{"compound": "orthorhombic Pbca (antipolar) Hf0.5Zr0.5O2 doped with Ge at a 3.12% cation-site fraction and made O-deficient by uncompensated vacancies on 1.56% of O sites", "system": "stress-free, one quasi-random Zr16Hf15GeO63 cell", "method": "r²SCAN+rVV10", "remark": "not checked against measurements", "shortest edge of the pseudocubic cell [Å]": 5.007, "middle edge of the pseudocubic cell [Å]": 5.080, "longest edge of the pseudocubic cell [Å]": 5.249}
{"compound": "P42/nmc tetragonal ZrO2, Sc on 6.25% of cation sites, compensating O vacancies on 1.56% of O sites", "system": "clamped to the polar phase's (111) plane at +3% biaxial strain, in its own lowest orientation, one quasi-random Zr30Sc2O63 cell", "method": "r²SCAN+rVV10", "remark": "not checked against measurements; the tetragonal cell is distorted, and is tetragonal only on average", "shortest edge of the pseudocubic cell [Å]": 5.127, "middle edge of the pseudocubic cell [Å]": 5.144, "longest edge of the pseudocubic cell [Å]": 5.251}